First-principles data

r²SCAN shifted to the HSE06 gap run on CsPd2F5 (Imma) finished: calculated offset of the absorption onset above the band gap = 0.14 eV, optical absorption edge at 10 μm⁻¹ (direct transitions only) = 3.80 eV, direct absorption coefficient at 589 nm = 0.00 per μm, theoretical maximum power conversion efficiency of a 0.5 μm thick solar cell from direct absorption = 7.0 %
r²SCAN+rVV10 run on RbTbZnTe3 (Cmcm) finished: C44 = 3.7 GPa, C55 = 19.6 GPa, C66 = 17.1 GPa
r²SCAN+rVV10 run on α-KrF2 finished: E above hull = 0.0 meV per atom, E_coh per atom = 0.75 eV per atom, ρ = 3.84 g/cm^3 [experiment: KrF2 (tetragonal): density = 3.24 g/cm³ (298 K)]
r²SCAN+rVV10 run on Bi4Te3Se3 (R3m) finished: slope of Eg versus pressure = -116 meV/GPa, calculated V(dE_g/dV) = 3.36 eV, calculated volume deformation potential of the minimum direct band gap = 3.36 eV, bulk modulus −V(∂P/∂V) = 29.0 GPa
r2SCAN meta-GGA run on Fe3Co5 (Cmmm) finished: number of electrons in occupied 3d states per Fe atom = 6.7, barycentre of the filled part of the Fe 3d band referenced to the Fermi energy = -3.42 eV, number of electrons in occupied 3d states per Co atom = 7.7, barycentre of the filled part of the Co 3d band referenced to the Fermi energy = -3.11 eV
r2SCAN meta-GGA run on Ag5Ga2Al2 (C2/m) finished: optical reflectivity R at 450 nm = 76 %, optical reflectivity R at 550 nm = 76 %, optical reflectivity R at 633 nm = 75 %, optical reflectivity R at 650 nm = 75 %
r2SCAN meta-GGA run on LaRu2Si2 (I4/mmm) finished: C11 = 261 GPa, C12 = 121 GPa, C13 = 67.2 GPa, C33 = 156 GPa, C44 = 74.9 GPa, C66 = 119 GPa
r²SCAN shifted to the HSE06 gap run on YbSiN2 (P21/c) finished: optical absorption edge at 1 μm⁻¹ (direct transitions only) = 2.92 eV, calculated offset of the absorption onset above the band gap = 0.16 eV, optical absorption edge at 10 μm⁻¹ (direct transitions only) = 3.06 eV, direct absorption coefficient at 589 nm = 0.00 per μm, theoretical maximum power conversion efficiency of a 0.5 μm thick solar cell from direct absorption = 5.4 %